{"formula": "rhombohedral PbF3", "sg": "R-3", "xc": "PBE", "formation energy [eV per atom]": -2.11}
{"formula": "hexagonal Tl3MnCl5", "sg": "P63/mcm", "xc": "r2SCAN+U", "formation energy [eV per atom]": -1.30}
{"formula": "CuMnBr4", "sg": "I-4", "xc": "r2SCAN+U+rVV10", "formation energy [eV per atom]": -0.75}
{"formula": "monoclinic Li3Ni4O8", "sg": "C2", "xc": "r2SCAN+U", "formation energy [eV per atom]": -1.34}
{"formula": "trigonal Cs3Bi2Cl9", "sg": "P-3m1", "xc": "r2SCAN+rVV10", "formation energy [eV per atom]": -1.79}
{"formula": "BaCrRuH6", "sg": "I41md", "xc": "r2SCAN", "formation energy [eV per atom]": -0.27}
{"formula": "TaRuB", "sg": "P-62m", "xc": "r2SCAN", "formation energy [eV per atom]": -0.62}
{"formula": "monoclinic Li3MgNbO5", "sg": "C2/c", "xc": "r2SCAN+U", "formation energy [eV per atom]": -2.76}
{"formula": "Bi2O3", "sg": "R-3c", "case": "no spin", "experiment": "Bi2O3 (monoclinic, P21/c): formation enthalpy -574 kJ/mol, or -1.19 eV/atom (298 K)", "xc": "r2SCAN", "formation energy [eV per atom]": -1.24}
{"formula": "rhombohedral LaMoO3", "sg": "R-3c", "xc": "r2SCAN", "formation energy [eV per atom]": -2.79}
{"formula": "cubic TlVCl3", "sg": "Pm-3m", "xc": "HSE06", "formation energy [eV per atom]": -1.53}
{"formula": "monoclinic Al3PSe3", "sg": "Pc", "xc": "HSE06", "formation energy [eV per atom]": -0.91}
{"formula": "tetragonal CaZrNi2Sb2", "sg": "P-4m2", "xc": "PBE", "formation energy [eV per atom]": -0.73}
{"formula": "trigonal BaGaSn", "sg": "P3m1", "xc": "r2SCAN", "formation energy [eV per atom]": -0.66}
{"formula": "Ba3AlS4Cl", "sg": "Pnma", "xc": "r2SCAN+rVV10", "formation energy [eV per atom]": -2.34}
{"formula": "trigonal ZrSiTe", "sg": "P-3m1", "xc": "r2SCAN+rVV10", "formation energy [eV per atom]": -0.78}